DFT results

rock salt scandium nitride(001), 11.2 Å film by GGA-PBE (remark: doubtful: the gap is so narrow that the bands may be crossed or inverted) → calculated E_g (direct) 0.038 eV [measured: bulk ScN (rock-salt, Fm-3m): smallest direct gap 2.1 eV]
In4SSeTe2 (Cm), two-dimensional (2D) nanosheet, 2 layers by PBE+D3(BJ) (remark: doubtful) → electron affinity (EA) 4.27 eV
GeSiTa6 (Pm-3), point defect Al_{Si}, 1 in 4 by GGA-PBEsol → mean density of states in a window of roughly ±0.4 eV centred on E_F 0.947 states/eV per atom
CoRuSi2, thin (001)-oriented layer, about 9 Å thick, with Ir for the outermost Ru by GGA-PBEsol → mean density of states in a window of roughly ±0.2 eV centred on E_F 0.578 states/eV per atom
monoclinic indium germanate(110), 5.3 Å film by GGA-PBE → ionization potential (IP) 7.41 eV
GePdPtSi(010) (Pmc2_1), 12.2 Å film by GGA-PBEsol → vacuum work function 4.37 eV
BaO6SrTiZr (Pmmm) by MACE-MPA-0 (machine-learned potential) (remark: doubtful: the cell and its end members may not have kept one structure) → excess enthalpy over a mechanical mixture of P4/mmm Ba2ZrTiO6 and P4/mmm Sr2ZrTiO6 2.795 meV per atom
NiAs-type SnCu (P63/mmc), (10-10) surface, 14.3 Å film by PET-OMAD-S (machine-learned potential) → surface formation energy 0.88 J m-2